Ti2Nb2SeS [Imma] was studied in HSE06+D3(BJ), where its density of states within about 0.4 eV of the Fermi level equals 0.430 states/eV per atom.
Zr6ScGa2N3 [C2/m, monoclinic] was studied in DFT (PBEsol), where its density of states within about 0.4 eV of the Fermi level equals 0.747 states/eV per atom, its shear modulus (Hill average) equals 55.91 GPa, its Young's modulus (Hill average) equals 146.7 GPa, its Poisson's ratio (Hill average) equals 0.312, its longitudinal speed of sound in a polycrystal equals 5.572 km/s and its transverse speed of sound in a polycrystal equals 2.913 km/s.